Compound	Space group	Method	Volume [Å³ per atom]
rhombohedral Ba1 O2 Sn1	R3m	MACE-MPA-0 (machine-learned potential)	22